Simulation summary

We ran DFT-PBE on a neutral Cd vacancy in Cd2SnO4 in Fd-3m (28-atom cell) and found that its calculated maximum gap around the Fermi energy is 0.260 eV and its calculated HOMO-LUMO energy gap ΔEHL is 0.000 eV.